Simulation summary

Q: What does HSE06 multiphonon and radiative capture coefficients in Shockley-Read-Hall statistics give for Ca in 10 nm of Ga19In17N36?
A: The log10 of the Shockley–Read–Hall lifetime is -6.00 s.